Calculated properties

r²SCAN predicts that gold-197 Mössbauer spectra of SrCaPtAu (F-43m, #216) has a nuclear quadrupole splitting of Au of 0.00 mm/s.
r²SCAN gives the 197Au Mössbauer spectrum of Sc12Ni6Au (Im-3) a nuclear quadrupole splitting of Au of 0.00 mm/s.
r²SCAN predicts that gold-197 Mössbauer spectra of AgAuZnAl (F-43m, #216) has a nuclear quadrupole splitting of Au of 0.00 mm/s.
r²SCAN gives gold-197 Mössbauer spectra of Ca<sub>2</sub>AuAs (Fm-3m, #225) a nuclear quadrupole splitting of Au of 0.00 mm/s.
r²SCAN gives gold-197 Mössbauer spectra of ZrPdAuZn (F-43m, #216) a nuclear quadrupole splitting of Au of 0.00 mm/s.
r²SCAN+rVV10 gives gold-197 Mössbauer spectra of antiperovskite K<sub>3</sub>AuO a nuclear quadrupole splitting of Au of 0.00 mm/s.
r²SCAN gives gold-197 Mössbauer spectra of ZrPtAuZn (F-43m, #216) a nuclear quadrupole splitting of Au of 0.00 mm/s.
r²SCAN gives gold-197 Mössbauer spectra of YAu<sub>2</sub>Sn (Fm-3m, #225) a nuclear quadrupole splitting of Au of 0.00 mm/s.
r²SCAN predicts that gold-197 Mössbauer spectra of CuAuBe<sub>4</sub> (F-43m, #216) has a nuclear quadrupole splitting of Au of 0.00 mm/s.
r²SCAN predicts that gold-197 Mössbauer spectra of AuHf<sub>4</sub>S<sub>8</sub> (F-43m, #216) has a nuclear quadrupole splitting of Au of 0.00 mm/s.
r²SCAN gives gold-197 Mössbauer spectra of Mn<sub>2</sub>AuS<sub>4</sub> (Fd-3m, #227) a nuclear quadrupole splitting of Au of 0.00 mm/s.
r²SCAN gives gold-197 Mössbauer spectra of LaAg<sub>4</sub>Au (F-43m, #216) a nuclear quadrupole splitting of Au of 0.00 mm/s.